Calculated properties

(2×2)-O/Ru(0001) (0.25 ML, hcp hollow), surface Ru atom (bonded to O and 9 Ru, and to F of the adsorbate; 1.1 Å below the adsorbate-free surface's top heavy atom) beside intact adsorbed MoF6, surface concentration Γ = 0.99 nm⁻² by PBEsol ΔSCF on r2SCAN+rVV10 geometries (remark: its lab check passed, but had no case like this; partly dissociated, with a bond stretched by over 18%) => Ru 3d5/2 XPS peak position on a Fermi-referenced binding-energy scale calibrated with one measured line 280.24 eV, Ru 3d5/2 core-level shift with respect to the substrate line 0.25 eV